Simulation summary

Crystal & Space group & Case & Functional & Result \\
\hline
tetragonal B₂AsN & P-4m2 & +1% isotropic strain within the (001) plane & DFT-LDA & volume 9.4 Å³/atom \\
Ti3Cu & Pm-3n & - & DFT (PBEsol) & Poisson's ratio (Hill average) 0.304; longitudinal speed of sound in a polycrystal 6.073 km/s; transverse speed of sound in a polycrystal 3.220 km/s; elastic Debye temperature 434.9 K \\
Cu2SiS3 & Imm2 & -2.25% biaxial strain in the (010) plane & HSE06 hybrid DFT & volume 17.3 Å³/atom \\
orthorhombic WGa₂ & Cmcm & - & HSE06 hybrid DFT & elastic Debye temperature 419.5 K \\